Calculated properties

| Formula | Space group | System | experiment | Theory | Remark | Result |
|---|---|---|---|---|---|---|
| Cu2CdGeS3Se | Cm | silver-on-cadmium substitution (AgCd), substitution level 1/4 | - | DFT (LDA) | doubtful: it includes the strain energy of another functional's geometry | ΔE_sub 0.95 eV |
| titanium tantalum niobium carbide TiTa2NbC4 | P4mm | (110) surface plane, 8.8-Å-thick slab | - | DFT-HSE06 | - | DOS near EF (about ±0.2 eV) 0.244 states/eV per atom |
| In3GaSe4 | Pm-3m | - | - | DFT-r2SCAN | - | enthalpy of formation -0.50 eV/atom |
| InGa4AsSb4 | Cm | neutral gallium-site vacancy (VGa) (site 2 of 4), 30 atoms per supercell | - | DFT-HSE06 | doubtful | total spin moment per cell 0.500 μ_B; maximum site-projected spin moment 0.084 μ_B |
| tin sulfide SnS2 | Pa-3 | - | SnS2 (berndtite, P-3m1): formation enthalpy -149.8 kJ/mol (298 K) | SevenNet-0 (machine-learned potential) | - | enthalpy of formation -0.13 eV/atom |
| In3SnBi | C2/m | Ga substituting for In (next to 3 Bi, 6 In and 3 Sn), 1 in 18 | - | DFT-PBEsol | doubtful: the cells may differ in a second way, such as a distortion that only some of them made, so their differences needn't come from the stated change | average distance from the impurity site to the 12 nearest atoms 3.315 Å |
| VRh3 | Pm-3m | (111) surface, 4.3 Å film | - | DFT-PBEsol | - | DOS near EF (about ±0.2 eV) 1.392 states/eV per atom |
| SrCa11 | P4/mmm | - | - | r2SCAN-L | - | DOS near EF (about ±0.4 eV) 1.152 states/eV per atom |
| MgCdSTe | P3m1 | neutral oxygen at an interstitial site (O(i)), 36-site supercell, all Δμ = 0 relative to the elemental phases | - | DFT-PBEsol | - | formation enthalpy -0.96 eV |
| intermetallic Sr5Sn2(001) surface | C2/c | 4.2-Å-thick slab | - | DFT-PBEsol | - | ionisation energy 2.51 eV |
| Ti2PBi(11-20) surface | P6_3/mmc | 7.3-Å-thick slab | - | vdW-DF2 | - | theoretical electronic band gap 0.00 eV |
| Sn2Ge5Si | Pm | neutral tin-site vacancy (VSn) (next to 2 Ge and 2 Si), 32-site supercell, all Δμ = 0 relative to the elemental phases | - | DFT-PBEsol | - | formation enthalpy 2.80 eV |
| chromium zirconium tantalum carbide CrZrTaC3 | Imm2 | sulfur-on-carbon substitution (SC) (site 1 of 3), substitution level 1/15 | - | DFT (LDA) | - | DOS near EF (about ±0.4 eV) 0.471 states/eV per atom; electron spin polarization in an energy window around EF 21.24 %; total spin moment per cell 7.122 μ_B; maximum site-projected spin moment 1.795 μ_B |
| cesium arsenide Cs2As3 | Fmmm | neutral fluorine at an interstitial site (F(i)), Cs-rich limit, 30-atom supercell | - | MS1 | doubtful: it includes the strain energy of another functional's geometry | formation enthalpy -3.07 eV |
| intermetallic V5Al | C2/m | - | - | vdW-DF3-opt1 | - | DOS near EF (about ±0.4 eV) 1.106 states/eV per atom |
| intermetallic SrCa3Mg4 | P4/mmm | - | - | DFT-PBEsol | - | DOS near EF (about ±0.4 eV) 0.861 states/eV per atom |
| Ti2Te | C2/m | (100) surface, 14.1 Å film | - | DFT-r2SCAN | - | surface energy σ 0.77 J/m^2 |
| Hg2ZnSTe2(11-20) surface | P3m1 | 8.7-Å-thick slab | - | DFT-r2SCAN | - | mean NN distance 2.538 Å; slab thickness between the outermost nuclei 7.602 Å; minimum distance between any two atoms 2.257 Å |
| nickel molybdenum germanide Ni2MoGe3 | Pmc2_1 | - | - | DFT-r2SCAN | - | volume 14.0 A^3/atom |
| Al2TeS | P4/mmm | - | - | PET-OMat-S (machine-learned potential) | - | incompressibility 58 GPa |
| rhombohedral NdOF(0001) surface | - | 13.0-Å-thick slab | - | DFT-PBEsol | - | mean NN distance 2.375 Å; slab thickness between the outermost nuclei 11.18 Å; minimum distance between any two atoms 2.319 Å |
| MgZn2Te3 | Cc | I substituting for Te (site 3 of 3), 1 in 18 | - | DFT-r2SCAN | - | ΔE_sub 1.60 eV |
| indium telluride In2Te3 | R-3c | (10-11) surface plane, 9.2-Å-thick slab | - | DFT-r2SCAN | - | CBM depth below vacuum 4.92 eV |
| indium gallium arsenide In4Ga3As7 | P1 | neutral arsenic-site vacancy (VAs) (site 2 of 7), 28 atoms per supercell | - | DFT (LDA) | doubtful | total spin moment per cell 0.000 μ_B; maximum site-projected spin moment 0.000 μ_B |
| TaMoN | P4/nmm | Co substituting for Mo, 1 in 8 | - | DFT (LDA) | - | DOS near EF (about ±0.4 eV) 0.409 states/eV per atom; electron spin polarization in an energy window around EF 1.60 %; total spin moment per cell 1.73 μ_B; maximum site-projected spin moment 1.154 μ_B |
| anatase TiO2 | I4_1/amd | bismuth-on-titanium substitution (BiTi), substitution level 1/10 | - | optB86b-vdW | doubtful: it includes the strain energy of another functional's geometry | ΔE_sub 7.70 eV |
| rubidium gold sulfide RbAuS2 | P4/mbm | - | - | DFT-r2SCAN | doubtful | hole effective mass (harmonic mean over directions) 0.998 m_0 |
| palladium gold indium antimonide Pd6Au3In2Sb | Immm | (001) surface plane, 19.3-Å-thick slab | - | DFT (LDA) | doubtful: it includes the strain energy of another functional's geometry | surface energy σ 1.65 J/m^2 |
| titanium iridium oxide TiIrO4 | Pmn2_1 | neutral titanium-on-iridium antisite (TiIr), 48-site supercell, all Δμ = 0 relative to the elemental phases | - | DFT-HSE06 | doubtful: it includes the strain energy of another functional's geometry | formation enthalpy -7.29 eV |
| intermetallic Ta10Nb | C2/m | - | - | SevenNet-l3i5 (machine-learned potential) | - | incompressibility 195 GPa |
| intermetallic LuAu3 | Pmmn | - | - | SevenNet-0 (machine-learned potential) | - | volume 19.5 A^3/atom |
| cadmium zinc selenide CdZn2Se3 | P3m1 | antimony-on-cadmium substitution (SbCd), substitution level 1/4 | - | DFT-PBEsol | doubtful: the moment doesn't fit the electron count, so bands are partly filled on this k-mesh | total spin moment per cell 0.888 μ_B; maximum site-projected spin moment 0.179 μ_B |